Calculated properties

formula & space group & theory & E_f [eV atom⁻¹] \\
\hline
half-Heusler ErNiSb & - & r²SCAN & -1.0 \\
La2Ti2O3Se2 & I4/mmm, tetragonal & r²SCAN & -2.8 \\
TcP & Pnma, orthorhombic & r²SCAN & -0.6 \\
Sr2CuF6 & Cmce & GGA-PBE & -3.1 \\